With DFT-LDA, we obtain for Y₅IrZn₄ (P4/mmm) (remark: doubtful: it includes the strain energy of another functional's geometry) a ΔH_f of -0.39 eV per atom. With HSE06 hybrid DFT, we obtain for beta-molybdenum digermanide (I4/mmm) a N(E) within ~0.4 eV of E_F of 0.104 states/eV per atom. With r2SCAN+D3(BJ), we obtain for Hf₂TaS₅Te (P1) (remark: doubtful: the cell's symmetry or starting geometry may have kept it from a lower structure) a N(E) within ~0.4 eV of E_F of 0.328 states/eV per atom. With r2SCAN meta-GGA, we obtain for O at the N position in Al₂NP (Pmc2₁) (1 in 16) a substitution energy of -0.95 eV. With MGGAC, we obtain for a freestanding sheet of Ge₂SeTe (R3m) (3 layers) a computed band gap of 0.00 eV. Calculations on Hf₂NbSb (P4/mmm) with HSE06 hybrid DFT yield a N(E) within ~0.4 eV of E_F of 0.499 states/eV per atom. With r2SCAN meta-GGA, we obtain for the (100) surface of HfAgGe2 (P4/nmm) (9.6 Å film) an average nearest-neighbour interatomic distance of 2.697 Å, a slab thickness d between the centres of the outermost atoms of 8.113 Å and a closest atom–atom distance of 2.625 Å. Calculations on TiNiSi₄ (C2/m) with r2SCAN meta-GGA yield a cell parameter a of 6.357 Å, a unit-cell edge length b of 3.670 Å and a lattice parameter c of 15.17 Å. With r2SCAN+D3(BJ), we obtain for a sheet of LuHCl (R-3m) (3 layers) a cleavage energy E_cl of 0.27 J/m2. Calculations on CdBiSb (P1) with DFT (PBEsol) yield a N(E) within ~0.4 eV of E_F of 0.416 states/eV per atom. Calculations on the (001) surface of RbHgBr3 (C2/m) (15.3 Å film) with DFT (PBEsol) yield a CBM depth below vacuum of 3.99 eV. Calculations on Sb at the Bi position in Ga₄As₃Bi (P-43m) (1 in 4) with HSEsol yield a computed maximum gap around the Fermi energy of 0.306 eV and a computed occupied-unoccupied gap of 0.306 eV.